low-density amorphous InGaZnO4 (5.53 g/cm³), O atom (bonded to 1 In, 1 Ga and 1 Zn; 2.73 Å from the defect) at an O vacancy holding one H (charge +1; as H on metal; the missing O was bonded to 3 In and 1 Ga; nearest metals Ga at 1.9 Å, In at 2.2 Å, In at 2.4 Å, In at 2.6 Å and Zn at 3.3 Å)
functional: HSE06 on r2SCAN geometries
remark: such values missed their lab check; a learned potential made the glass; includes a lasting rearrangement of the glass
¹⁷O QCC (C_Q): 5.39 MHz